{"formula": "otherwise clean Si(111)-2×2 with adatoms", "case": "reaction CH3* + H* → CH4(g) (recombinative desorption) at an adatom and the nearest rest atom (Si-CH3 and Ge-H), 1.54 nm² cell", "xc": "r2SCAN+rVV10", "remark": "not checked against measurements", "ΔE to the non-interacting products (reaction energy) [eV]": 1.08, "reaction energy to the adsorbed products, before desorption [eV]": 0.99, "product desorption energy [eV]": 0.09}
{"formula": "α-cristobalite SiO2(101) with 4.9 F per nm²", "case": "etch step (*O)2SiF2 + H(g) → (*O)SiHF2 + *O• (H• breaking the Si-O back bond, from the Si side; once the site has reacted with 1 HF), 1.63 nm² cell", "xc": "r2SCAN+rVV10", "remark": "not checked against measurements", "E_ads before reaction (negative = bound) [eV]": -0.08, "lowest reaction energy found among the sites, separated reactants to product [eV]": 1.66}